Computed values

clean MgO(100), surface Mg atom (bonded to H and 5 O; 0.1 Å above the adsorbate-free surface's top heavy atom; one of 3 alike) beside reacted trisilylamine (rearranged), θ = 0.71 nm⁻²; r2SCAN on r2SCAN+rVV10 geometries (remark: other products may be lower); atoms-in-molecules (AIM) charge on Mg in the ground state: 1.67 e; Q_Bader of Mg (final state, incl. core-hole charge): 2.24 e; range of initial-state Mg 2p3/2 core-level shifts among like atoms (max − min): 0.27 eV
individual Mg atom on free-standing graphene with a pore-6 defect (six atoms of one ring removed) and 6 O substitutionals on the rim sites, at its final position after adsorption; r2SCAN+rVV10; Bader partial charge of magnesium: 0.09 e; Hirshfeld spin population of Mg, N↑ − N↓: 0.00 Bohr magnetons; total spin moment of the cell: 0 Bohr magnetons; shortest Mg-O distance: 3.73 Å
Al₃Sc in #221, Mg substituting for Sc at the (111) coherent twin boundary, mirror twin; r2SCAN (VASP); Bader charge on Mg at the site closest to the fault plane: 1.5 e; closest magnesium–aluminum contact at the position nearest the plane of the fault: 2.856 Å; off-center displacement of Mg at the site closest to the fault plane: 0.00 Å; QTAIM charge of Mg at a site remote from the fault: 1.5 e; minimum Mg–Al distance far from the fault plane: 2.880 Å; Mg off-site displacement (far from the fault plane): 0.01 Å